compound & symmetry & system & method & remark & isotropic hyperfine parameter a for ¹⁷O [MHz] & axial component of the ¹⁷O hyperfine tensor, (A∥ − A_iso)/2 [MHz] & e²qQ/h for ¹⁷O [MHz] & Voronoi spin population of the atom [electrons] \\
\hline
orthorhombic HfO2 & Pca21, orthorhombic & Al–Al defect pair (Al_Hf–Al_Hf), charge -1, spin 1/2, about C1 symmetry, nucleus: O with 1 Al at 1.86 Å and 1 Hf at 2.20 Å, with the most spin & DD-PBE0 on HSE06 geometries & this charge is never the stable one; the electron may be partly the host's own & -44.5 & -111 & -11.7 & 0.713 \\